First-principles data

Compound	Case	Theory	Remark	Result
gas-phase abstraction from WBr5 by atomic hydrogen to form WBr4 and HBr	-	CCSD(T)//ωB97X-D3(BJ)	the same calculation in ωB97M-V missed its lab check on transition metals' reaction enthalpies; strong spin-orbit coupling is left out	enthalpy change of the reaction at 298 K -178.4 kJ mol⁻¹
gas-phase abstraction Al(CH3CH(CH3)O)(CH3)2 + CH3 → Al(CH3C(CH3)O)(CH3)2 + CH4	-	PBE0-D3(BJ)//ωB97X-D3(BJ)	-	enthalpy change of the reaction at 298 K -59.4 kJ mol⁻¹
gas-phase reaction Ti(NiPr2)4 → Ti(NHiPr)(NiPr2)3 + propene	-	ωB97M(2)//PBE0-D3(BJ)	not checked against measurements	reaction enthalpy ΔH_r at T = 298 K 14.3 kJ mol⁻¹
gas-phase oxidative insertion of Ir(cod)(acac) into SiH4 to form IrH(SiH3)(cod)(acac)	acac: acetylacetonate, cod: 1,5-cyclooctadiene	PBE0-D3(BJ)//ωB97X-D3(BJ)	the same calculation in ωB97M-V missed its lab check on transition metals' reaction enthalpies	enthalpy change of the reaction at 298 K -37.1 kJ mol⁻¹